DFT results

[r2SCAN+rVV10] monoclinic V₂SrO₆ (space group C2/m), spin-restricted: volumetric mass density = 4.12 g/cm3, crystal binding energy relative to isolated atoms = 5.86 eV per atom
[r2SCAN+rVV10] orthorhombic Sc₂ClF₅ (space group Amm2): volumetric mass density = 2.50 g/cm3, crystal binding energy relative to isolated atoms = 5.73 eV per atom